Calculations on the (100) face of orthorhombic Y₂AlSi₂ (space group Immm) (thickness t = 10.2 Å) with DFT-PBE yield a surface energy of 1.40 J/m^2.

With PBE+U, we obtain for the (11-20) surface of HgZnS2 (space group R3m) (7.9 Å film) (remark: doubtful: it includes the strain energy of another functional's geometry) a surface energy of 0.19 J/m^2.

Measurements on Pd (fcc, Fm-3m) find a mean surface energy of 2.1 J/m². With DFT-PBEsol, we obtain for the (001) surface of Pd (space group Fm-3m) (15.5 Å film) a surface energy of 1.91 J/m^2.

As measured, Co (Fm-3m) has a mean surface energy of 2.282 J/m² (high temperature, near melting point). Calculations on the (101̄0) face of dhcp cobalt (thickness t = 6.5 Å) with MEAM (force field) yield a surface energy of 1.99 J/m^2.

Calculations on the (100) surface of BaS2 (space group Cmmm) (4.3 Å film) with PET-MAD-S 1.6 (machine-learned potential) yield a surface energy of 0.64 J/m^2.

Calculations on the (11-20) surface of GaSbP6 (space group R3m) (14.5 Å film) with PET-OMAD-S (machine-learned potential) yield a surface energy of 0.39 J/m^2.

With PBE+D4, we obtain for the (112̄0) face of hexagonal AgCuAl₂O₄ (space group P6̄m2) (thickness t = 7.3 Å) (remark: doubtful: it includes the strain energy of another functional's geometry) a surface energy of 1.61 J/m^2.

With DFT (LDA), we obtain for the (100) face of tetragonal LAO (LaAlO₃) (space group I4/mcm) (thickness t = 8.1 Å) a surface energy of 1.68 J/m^2.